Calculations on Li_Hf in baddeleyite-type HfO₂ (charge -2, spin 1/2, about C1 symmetry, nucleus: O with 1 Li at 1.93 Å and 2 Hf at 1.95 to 2.02 Å, 2.81 Å from the atom with the most spin) with DFT-HSE06 (remark: this charge is never the stable one) yield a Fermi contact hyperfine coupling a_iso of ¹⁷O of -4.95 MHz, a ¹⁷O anisotropic HFCC A_aniso (A∥ = A_iso + 2A_aniso) of -3.06 MHz, a ¹⁷O quadrupole coupling constant of 1.40 MHz, an asymmetry parameter of the electric-field-gradient (EFG) tensor of 0.64, a N↑ − N↓ in the atom's Voronoi cell of 0.016 electrons and a s-orbital spin population in the atom's PAW sphere of 0.001 electrons.
Calculations on the (F_O–P_Si) defect complex in alpha-quartz SiO₂ (charge +1, spin 1/2, about C1 symmetry, nucleus: O with 2 Si at 1.61 to 1.62 Å, 3.32 Å from the atom with the most spin) with PBEsol on HSE06 geometries (remark: this charge is never the stable one) yield a Fermi contact hyperfine coupling a_iso of ¹⁷O of -3.01 MHz, a ¹⁷O anisotropic HFCC A_aniso (A∥ = A_iso + 2A_aniso) of -1.14 MHz, a ¹⁷O quadrupole coupling constant of -5.05 MHz and a N↑ − N↓ in the atom's Voronoi cell of 0.011 electrons.
Calculations on a vacancy of Ge in rutile GeO2 (space group P42/mnm) (charge -3, spin 1/2, about C1 symmetry, nucleus: O with 3 Ge at 1.87 to 1.91 Å, 2.67 Å from the atom with the most spin) with DD-PBE0 on HSE06 geometries yield a Fermi contact hyperfine coupling a_iso of ¹⁷O of -3.40 MHz, a ¹⁷O anisotropic HFCC A_aniso (A∥ = A_iso + 2A_aniso) of -3.36 MHz, a ¹⁷O quadrupole coupling constant of 7.64 MHz and a N↑ − N↓ in the atom's Voronoi cell of 0.016 electrons.
Calculations on Ge on Al's site next to interstitial H in alpha-Al2O3 (space group R-3c) (charge -1, spin 1/2, about C3 symmetry, nucleus: O with 4 Al at 1.88 to 1.99 Å and 1 H at 2.05 Å, 3.1 Å from the atom with the most spin, mean of 3 alike) with DFT-HSE06 yield a Fermi contact hyperfine coupling a_iso of ¹⁷O of -6.62 MHz, a ¹⁷O anisotropic HFCC A_aniso (A∥ = A_iso + 2A_aniso) of -1.57 MHz, a ¹⁷O quadrupole coupling constant of 2.70 MHz, an asymmetry parameter of the electric-field-gradient (EFG) tensor of 0.40, a N↑ − N↓ in the atom's Voronoi cell of 0.008 electrons and a s-orbital spin population in the atom's PAW sphere of 0.001 electrons.